Calculations on Ge$_{3}$Si$_{6}$C (R3m, rhombohedral) (+2% (0001) biaxial strain) with PBEsol yield a density of states within about 0.2 eV of the Fermi level of 0.077 states/eV per atom, an energy relative to the unstrained cell of 8.637 meV/atom and a mean in-plane stress, positive in tension of 3.696 GPa.
With r2SCAN, we obtain for Rb$_{2}$Cu$_{2}$HfTe$_{4}$ (C2/m, monoclinic) a density of states within about 0.2 eV of the Fermi level of 0.097 states/eV per atom.
With PBEsol, we obtain for InCu2Sn4 (R-3m) a density of states within about 0.2 eV of the Fermi level of 0.388 states/eV per atom.
With HSE06, we obtain for GdAu$_{2}$Mg (Fm$\bar{3}$m, cubic) a density of states within about 0.2 eV of the Fermi level of 0.541 states/eV per atom, a spin polarisation near the Fermi level of -2.18 %, an elastic constant C11 of 105.3 GPa, an elastic constant C12 of 70.95 GPa, an elastic constant C44 of -5.55 GPa and a largest spin moment on one atom of 7.187 μB.
With mBEEF, we obtain for TiMoRuIr$_{5}$ (Pmm2, orthorhombic) a density of states within about 0.2 eV of the Fermi level of 0.521 states/eV per atom.
With HISS+SOC, we obtain for anti-NiAs-type NbN a density of states within about 0.2 eV of the Fermi level of 0.123 states/eV per atom.
With r2SCAN, we obtain for Cr$_{4}$IrCoSi$_{2}$ (P$\bar{4}$m2, tetragonal) (remark: doubtful) a density of states within about 0.2 eV of the Fermi level of 0.413 states/eV per atom, a spin polarisation near the Fermi level of 74.79 %, a shear modulus (Hill average) of 92.16 GPa, a Young's modulus (Hill average) of 237.6 GPa, an elastic constant C11 of 325.0 GPa and an elastic constant C12 of 70.40 GPa.
With PBEsol+SOC, we obtain for CoPtCu$_{2}$Al$_{4}$ (P4mm, tetragonal) a density of states within about 0.2 eV of the Fermi level of 0.296 states/eV per atom, a largest spin moment on one atom of 0.461 μB and a largest orbital moment on one atom, in size of 0.016 μB.
With LDA, we obtain for CaCuO$_{2}$ (Cmmm, orthorhombic) a density of states within about 0.2 eV of the Fermi level of 0.273 states/eV per atom.
With PBEsol, we obtain for a 2D slab of NbMoTe$_{4}$ a density of states within about 0.2 eV of the Fermi level of 0.339 states/eV per atom.
With PBEsol, we obtain for MnP-type PdSn (+1.6% [010] uniaxial strain) a density of states within about 0.2 eV of the Fermi level of 0.236 states/eV per atom.
Calculations on La$_{2}$Ni$_{2}$In (P4/mbm, tetragonal) (+3.6% (100) biaxial strain) with PBEsol yield a density of states within about 0.2 eV of the Fermi level of 0.742 states/eV per atom, an energy relative to the unstrained cell of 15.27 meV/atom and a mean in-plane stress, positive in tension of 3.038 GPa.
Calculations on Y$_{2}$Ga$_{2}$Sn$_{2}$N (I4/mmm, tetragonal) (in the unit cell of Y$_{2}$Ga$_{2}$Ge$_{2}$N) with PBEsol yield a density of states within about 0.2 eV of the Fermi level of 0.408 states/eV per atom.
Calculations on CaAgZnSi$_{2}$ (I$\bar{4}$m2, tetragonal) with PBEsol yield a density of states within about 0.2 eV of the Fermi level of 0.203 states/eV per atom, a shear modulus (Hill average) of 49.25 GPa, a Young's modulus (Hill average) of 123.7 GPa, an elastic constant C11 of 147.9 GPa, an elastic constant C12 of 37.01 GPa and an elastic constant C13 of 55.96 GPa.
With revTPSS, we obtain for CoRuAl (I4mm, tetragonal) a density of states within about 0.2 eV of the Fermi level of 0.660 states/eV per atom, a mean Fermi velocity of 3.249 10⁵ m/s, a spin polarisation near the Fermi level of 20.35 % and a largest spin moment on one atom of 1.439 μB.
With LDA, we obtain for Cu8Pb (I4/mmm) a density of states within about 0.2 eV of the Fermi level of 0.290 states/eV per atom.
Calculations on LaGdNi$_{4}$Ga$_{2}$ (P$\bar{6}$m2, hexagonal) with PBEsol+SOC yield a density of states within about 0.2 eV of the Fermi level of 0.642 states/eV per atom, a largest spin moment on one atom of 6.755 μB and a largest orbital moment on one atom, in size of 0.033 μB.
With optB86b-vdW, we obtain for YSe (Pm-3m) a density of states within about 0.2 eV of the Fermi level of 0.944 states/eV per atom and a mean Fermi velocity of 3.867 10⁵ m/s.
Calculations on NbRh$_{5}$ (Cmmm, orthorhombic) (-0.8% (010) biaxial strain) with PBEsol yield a density of states within about 0.2 eV of the Fermi level of 0.811 states/eV per atom, an energy relative to the unstrained cell of 2.809 meV/atom and a mean in-plane stress, positive in tension of -3.747 GPa.
Calculations on GdZn$_{2}$Ge$_{2}$ (I4/mmm, tetragonal) (in the unit cell of GdCu$_{2}$Ge$_{2}$) with BEEF-vdW yield a density of states within about 0.2 eV of the Fermi level of 0.442 states/eV per atom, a spin polarisation near the Fermi level of -24.65 % and a largest spin moment on one atom of 6.693 μB.
With r2SCAN, we obtain for Y$_{2}$CoReCSi$_{2}$ (Cm, monoclinic) (in the unit cell of Y$_{2}$CoMnCSi$_{2}$) a density of states within about 0.2 eV of the Fermi level of 0.404 states/eV per atom.
With AM05, we obtain for ScZr4TiGe4 (P4/m) a density of states within about 0.2 eV of the Fermi level of 0.955 states/eV per atom.
Calculations on HfTa$_{2}$Te$_{6}$ (C2/m, monoclinic) (P = 2 GPa) with LDA yield a density of states within about 0.2 eV of the Fermi level of 0.554 states/eV per atom.
Calculations on NaZnSb (P4/nmm) (-1.5% biaxial strain in the (001) plane) with r2SCAN yield a density of states within about 0.2 eV of the Fermi level of 0.076 states/eV per atom, an energy relative to the unstrained cell of 2.943 meV/atom and a mean in-plane stress, positive in tension of -1.269 GPa.